{"formula": "orthorhombic Hf0.5Zr0.5O2(100) on amorphous SiO2", "case": "O atom (bonded to 2 Si at 1.61 to 1.66 Å with an angle of 122°; 4.2 Å from the defect's centre; 1.6 Å into the amorphous SiO2 from the interface) at an O vacancy (charge +2; 0.4 Å into the orthorhombic Hf0.5Zr0.5O2 from the interface) in a stack", "xc": "r2SCAN ΔSCF on HSE06 geometries", "remark": "atoms' shifts narrowly missed their lab check; one small model of the interface; the alloy is an ordered stand-in; includes this model's interface dipole", "O 1s core-level shift vs. the average line in pristine orthorhombic Hf0.5Zr0.5O2 [eV]": 2.37}
{"formula": "β-Si3N4(0001) with 6.0 NH2 and 6.0 NH per nm²", "case": "reaction N-H* + Sb(NMe2)3 → N-Sb(NMe2)2* + HNMe2 (first ligand exchange), 1.50 nm² cell", "xc": "ωB97M-V//r2SCAN+rVV10 with a CCSD(T) cluster correction", "remark": "not checked against measurements; includes a rearrangement after desorption", "product desorption energy [eV]": -0.51}
{"formula": "adsorbate-free (111) surface of CoSi2 with Si/Co/Si as its top three atomic layers", "case": "O atom (bonded to Mo, and to Si of the surface) of intact adsorbed MoOCl4, coverage = 0.91/nm2", "xc": "RPBE ΔSCF on r2SCAN+rVV10 geometries", "remark": "its lab check passed, but had no case like this; partly dissociated, with a bond stretched by over 18%; at best metastable, as a reacted form is lower", "O 1s core-level binding energy relative to EF (calibrated against one experimental peak) [eV]": 529.97}
{"formula": "oxygen vacancy with an added chlorine atom near the interface of monoclinic HfO2(001) deposited on amorphous SiO2", "case": "at a depth of 0.7 Å in monoclinic HfO2 from interface 1", "xc": "DFT-HSE06", "remark": "one site in one model; the defect moves or rebonds away from this site", "net spin moment, q = +1 [Bohr magnetons]": 0.00, "shortest bond length of the Cl atom, to Hf, charge state +1 [Å]": 2.385, "intrinsic atomic orbital (IAO) partial charge of Cl in charge state +1 [e]": -0.21}
{"formula": "4H-SiC:Se (P63mc, [Se] = 1.3×10²¹ cm⁻³, 2.78% of C sites)", "case": "ordered neutral dopants, h site next to 4 Si, undoped-host r2SCAN lattice, site symmetry Cs, no SOC", "xc": "LAK on r2SCAN geometries", "remark": "not checked against measurements; another form is close in energy, and other methods may prefer it", "energy of the lowest VBM-derived level in the doped crystal relative to the undoped VBM [eV]": -0.025, "weight of the lowest split VBM level in the spectral function [%]": 47, "energy shift upon doping of the second-lowest component of the split valence band maximum [eV]": 0.047, "share of the valence-band-edge spectral weight in the second-lowest split level [%]": 43}
{"formula": "reaction Co(acac)2* → Co(CH3C(O)CHC(CH2)O)(acac)* + H* on Al/Co-terminated CoAl(110)", "case": "acac: acetylacetonate", "xc": "harmonic transition-state theory on RPBE//rev-vdW-DF2", "remark": "the program warned about an electronic state", "log10 of the reverse rate constant in s⁻¹ at 300 °C, per site at unit coverages": 0.4, "log10 of the reactive uptake coefficient per gas-surface collision at T = 300 °C": -15.9}
{"formula": "Si0.5Ge0.5(100)-(2×1), with one Cl on each dimer atom", "case": "etch step (*Si)SiCl3 → *SiCl + SiCl2(g) (SiCl2 leaving; once the site has reacted with 2 HCl), at the Si that starts bonded to Cl at 2.04, Cl at 2.04, Cl at 2.04 and Si at 2.38 Å, whose 2.04 Å bond breaks, whose 2.38 Å bond breaks, 1.22 nm² cell", "xc": "HSE06-D3(BJ)//r2SCAN+rVV10 with a ωB97M-V cluster correction", "remark": "not checked against measurements; includes the strain of a crowded layer; may include the relief of strain in an etched pit; one random arrangement of the alloy", "ΔEr with products still adsorbed [eV]": 1.10}
{"formula": "HfZrO4", "sg": "Pc", "case": "Al on Hf's site next to interstitial H, polar orthorhombic phase, Hf and Zr in alternate (001) planes, charge +1, spin 1/2, about C1 symmetry, nucleus: O with 2 Zr at 2.13 to 2.33 Å and 2 Hf at 2.17 to 2.22 Å, 2.75 Å from the atom with the most spin", "xc": "DFT-HSE06", "remark": "a lower, rearranged state exists", "smallest-magnitude principal value of the ¹⁷O hyperfine tensor [MHz]": -0.88, "principal component of A(¹⁷O) with the second-largest magnitude [MHz]": -0.97, "oxygen-17 hyperfine interaction tensor eigenvalue farthest from zero [MHz]": -12.8, "A_iso^core(¹⁷O) [MHz]": 3.05}
{"formula": "NbB2", "sg": "P6/mmm", "case": "Be migration by the interstitial mechanism", "xc": "DFT-r2SCAN", "magnetic moment of the beryllium atom in the minimum-energy configuration [Bohr magnetons]": 0, "ground-state relaxation volume [Å^3]": 12.9, "d_min(Be-B) in the lowest-energy configuration [Å]": 1.89}
{"formula": "gaseous Si(NEtMe)(OMe)2", "case": "name: (ethylmethylamido)dimethoxosilicon", "xc": "G0W0@ωB97X-D3(BJ)//ωB97X-D3(BJ)", "remark": "not checked against measurements", "IE of occupied level 25, numbered from the top with degenerate levels merged [eV]": 27.7, "IE of occupied level 26, numbered from the top with degenerate levels merged [eV]": 30.8, "IE of occupied level 27, numbered from the top with degenerate levels merged [eV]": 31.3}
{"formula": "rutile MgF2", "sg": "P42/mnm", "case": "interstitial Fe, with the pure elements as reservoirs", "xc": "rev-vdW-DF2 with HSE06 band edges", "remark": "a lower state may be missing; an unsure finite-size correction; not checked against measurements", "midgap formation energy [eV]": 3.91, "q minimizing the formation energy E_f(q) at EF = Eg/2 above the VBM [e]": 2}
{"formula": "F diffusion along the symmetrical [1-10] tilt boundary (Σ = 3, (112) boundary plane) in body-centred cubic Mo", "xc": "DFT-r2SCAN", "remark": "this method missed its lab check", "interstitial F Em ∥ [1-10] [eV]": 0.86, "interstitial F Em ∥ [11-1] [eV]": 1.01}
{"formula": "NiAl", "sg": "Pm-3m", "case": "randomly distributed Re_Ni substitutional defects, defect-to-lattice-site ratio 11.8:100, corresponding to 24% of the nickel positions", "xc": "DFT-PBEsol", "d_min(Re–Re) [Å]": 2.50, "d_min(Re–Ni) [Å]": 2.82, "d_min(Re–Al) [Å]": 2.48, "d_min(Ni–Ni) [Å]": 2.74, "d_min(Ni–Al) [Å]": 2.37, "d_min(Al–Al) [Å]": 2.72}
{"formula": "layered hexagonal (held flat) Al0.75Sc0.25N with Hf on 6.25% of the cation sites and compensating vacancies on 2.08% of the cation sites", "case": "clamped to the wurtzite phase's (0001) plane at 0% biaxial strain, one quasi-random Al32Sc12Hf3N48 cell", "xc": "DFT (LDA)", "remark": "not checked against measurements", "film energy relative to the wurtzite-type film [meV per formula unit]": 151.8}
{"formula": "RuTi", "sg": "Pm-3m", "case": "Ta impurity, element-rich limits at μi = μi(pure element) or where a vacancy formation energy reaches zero, other compounds neglected", "xc": "PBEsol on r2SCAN geometries", "remark": "the same calculation in r2SCAN missed its lab check; this route is in doubt", "equilibrium activation energy Q for diffusion via Ru vacancies in the Ru-rich limit, measured from its lowest-energy site [eV]": 9.51, "equilibrium activation energy Q for diffusion via Ru vacancies in the Ti-rich limit, measured from its lowest-energy site [eV]": 5.37}
{"formula": "bare (10-10) face of GaN", "case": "F atom (bonded to Mo; F-Mo 1.82 Å; one of 2 alike) of intact adsorbed MoF6, coverage = 1.01/nm2", "xc": "r2SCAN+rVV10", "vertical offset Δz from the highest non-H atom of the pre-adsorption surface [Å]": 2.4}
{"formula": "clean Pt(111)", "case": "C atom (in C4H10AlO; bonded to 3 H and Al) of the adsorbed product of the step AlMe2(OiPr) → AlMe(OiPr)* + Me*, coverage = 0.94/nm2", "xc": "r2SCAN ΔSCF on r2SCAN+rVV10 geometries", "remark": "its lab check passed, but had no case like this; the program warned about the relaxation's electronic state; the product may have lower forms", "C 1s core-level binding energy relative to EF (calibrated against one experimental peak) [eV]": 282.88}
{"formula": "SiO2(101) (α-cristobalite, 4.9 single silanols/nm²)", "case": "band of the B-O stretch of OH bonded to B and Hf (mixed with the Si-O stretch of O bonded to B and Si; one mode per cell) at the reacting site after the step B-O-H* + HfCl4 → B-O-HfCl3* + HCl (earlier: BCl3 binds at O-H and loses Cl as HCl, then H2O replaces the grafted group's Cl with OH, releasing HCl (twice)), slab model with a cell area of 1.6 nm²", "xc": "r2SCAN+rVV10", "remark": "such values missed their lab check in r2SCAN+rVV10; the product may have lower forms", "harmonic vibrational wavenumber ν̃ [cm⁻¹]": 789}
{"formula": "AlN", "case": "(S_N + Si_Al) complex, charge 0, atom: Al with 3 N at 1.85 to 1.86 Å and 1 S at 2.24 Å, 2.2 Å from the defect", "xc": "PBEsol ΔSCF on r2SCAN geometries", "remark": "such values missed their lab check, which had only other elements", "ΔEB(Al 2p) relative to the perfect crystal [eV]": 0.17}
{"formula": "hydroxylated α-Al2O3(0001), with 15.3 bridging OH per nm²", "case": "O atom (in a molecule with no bond to the surface; bonded to C; accepting 2 H bonds from O) of intact adsorbed butanal, coverage 0.73 per nm²", "xc": "HSE06 ΔSCF on r2SCAN+rVV10 geometries", "remark": "less sure, as electrons probably drifted into a level that the hole pulls down", "binding energy Eb of the oxygen 1s level with respect to the vacuum level of the surface without adsorbates (calibrated to one measured line) [eV]": 536.82, "O 1s chemical shift referenced to the substrate's own O 1s line [eV]": 2.66}
{"formula": "single B atom inserted into amorphous Ti35Al15N50", "case": "neglecting quantum-mechanical tunneling, mean for the set of cells", "xc": "RPBE + harmonic transition-state theory on rescaled r2SCAN geometries and vibrations", "remark": "not checked against measurements; the glass itself settled at a site, which makes this unsure; the glass itself settled at a saddle, which makes this unsure; a most stable site has a host atom moved to another place, and a lower one may have been missed; a site's energy may be too low, if the glass itself settled; a cell of the glass isn't fully settled; the settled glass's own saddles weren't calculated, which makes the barrier unsure; for H in metallic glasses such barriers are mostly above the measured ones; a learned potential made the glass; may be off by several orders of magnitude", "log10 diffusivity (m²/s, 25 °C)": -54.4, "log10 diffusivity (m²/s, 100 °C)": -44.8, "log10 diffusivity (m²/s, 400 °C)": -27.8}
{"formula": "surface reaction SiH3CH3(ads) → SiH2CH3(ads) + H(ads) on Co/Si-terminated CoSi(100) initially covered with CO at 3.4 per nm²", "case": "periodic surface cell of 1.17 square nanometres", "xc": "r2SCAN+rVV10//rev-vdW-DF2", "remark": "the same calculation in rev-vdW-DF2 missed its lab check on clean surfaces' barriers; the slab's lower magnetic state isn't used; the clean surface's value is doubtful", "ΔΔE_TS (covered − clean, each vs. gas phase) [eV]": -0.19}
{"formula": "NiSi2", "sg": "Fm-3m", "case": "F_i, energetically preferred site, F with 8 Si and 6 Ni neighbors, HF as the F source, H2 released", "xc": "DFT-r2SCAN", "remark": "not checked against measurements", "E_sol (no ZPE) [eV]": 2.53, "ZPE-corrected solution energy [eV]": 2.45}
{"formula": "a-In–Ga–Zn–O with cation ratio In:Ga:Zn = 2:1:2", "case": "O atom (neighbours Ga at 1.81 Å (which has 4 O), Zn at 2.06 Å (3 O), In at 2.44 Å (6 O), In at 2.44 Å (6 O); 3.13 Å from the defect) at an O vacancy with one H 2.1 Å away (charge -1; as H on metal; the missing O was bonded to 3 In and 1 Zn; the metals nearest to the vacant site are Zn at 1.7 Å, In at 1.7 Å, In at 2.1 Å, In at 2.6 Å and Zn at 3.6 Å)", "xc": "DFT-r2SCAN", "remark": "such values missed their lab check; a learned potential made the glass; it may ionize in a larger cell; metals trap two of the electrons, and in HSE06 such forms are almost never as stable as charge +1", "¹⁷O C_Q [MHz]": -3.07, "quadrupole asymmetry parameter η": 0.49}